Calculations on tetragonal Sn2GeO6 (P4_2/mnm) with r2SCAN+rVV10 yield a density of 6.79 g/cm³, a decomposition energy (negative if stable) of 27 meV/atom and a cohesion energy of 5.03 eV atom⁻¹.
Calculations on La2ScNiPt2C4 (Pmm2) with DFT-r2SCAN yield a density of 8.49 g/cm³, a decomposition energy (negative if stable) of 90 meV/atom, a cohesion energy of 6.41 eV atom⁻¹ and an electronic DOS g(EF) of 0.42 per eV per atom.